{"compound": "O₈TiV₃", "space_group": "Cc", "method": "HSE06", "magnitude of the largest V magnetic moment within atomic spheres [Bohr magnetons]": 0.77}
{"compound": "BaGe₂PdPt", "space_group": "I4̄m2", "method": "r2SCAN", "interband imaginary permittivity ε″ at 3 eV": 6.1, "interband imaginary permittivity ε″ at 5 eV": 6.3}
{"compound": "NaBaCoF6", "space_group": "P21/c", "method": "r²SCAN+U", "calculated energy band gap [eV]": 2.8}
{"compound": "Al₅CuFe₄", "space_group": "P4/mmm", "method": "r2SCAN", "electron occupation of the 3d subshell per iron atom": 7.0, "occupied Fe 3d band center relative to the Fermi level [eV]": -2.19, "electron occupation of the 3d subshell per copper atom": 9.7, "occupied Cu 3d band center relative to the Fermi level [eV]": -4.10, "electron occupation of the 3p subshell per aluminum atom": 2.4, "occupied Al 3p band center relative to the Fermi level [eV]": -4.20}
{"compound": "AgCuGaInTe₄", "space_group": "I4̄", "method": "GW (G₀W₀@r²SCAN)", "renormalisation factor Z at the valence-band maximum": 0.73, "Z factor at the conduction band edge": 0.76}
{"compound": "Ni₁₅Si₄Zn", "space_group": "P4/mmm", "method": "r2SCAN", "Zn-site Vzz [×10²¹ V/m²]": 0.49, "η of the EFG at Zn": 0.00, "magnitude of e²qQ/h at the Zn site [MHz]": 1.44, "frequency of the uppermost Zn NQR line [MHz]": 0.433}
{"compound": "BaCa2LaNi", "space_group": "P4/mmm", "method": "r2SCAN", "enthalpy of formation [eV atom⁻¹]": -0.1}
{"compound": "C₂₈H₃₀O₂S₂", "space_group": "P1̄", "method": "r²SCAN+rVV10", "mean Bader charge on carbon atoms [e]": 0.05, "mean Bader charge on hydrogen atoms [e]": 0.01, "mean Bader charge on oxygen atoms [e]": -1.18, "mean Bader charge on sulfur atoms [e]": 0.28}